Pt2PdPbO6 [Cmmm, #65]
functional: GAM
E_f: -0.40 eV atom⁻¹